magnesium tin oxide Mg3Sn2O7 in No. 36 by DFT-HSE06 → calculated E_g (direct) 4.31 eV, calculated band-gap energy (incl. SOC) 4.24 eV, calculated min. direct gap (incl. SOC) 4.31 eV
thallium beryllium fluoride Tl3BeF5 in No. 140 by DFT-r2SCAN → calculated E_g (direct) 4.07 eV, calculated band-gap energy (incl. SOC) 3.63 eV
Ba2AsBr in No. 166 by r2SCAN+rVV10 → calculated E_g (direct) 1.34 eV
C14H18O10S2 in No. 2 by DFT-HSE06 → calculated E_g (direct) 4.35 eV, calculated band-gap energy (incl. SOC) 4.29 eV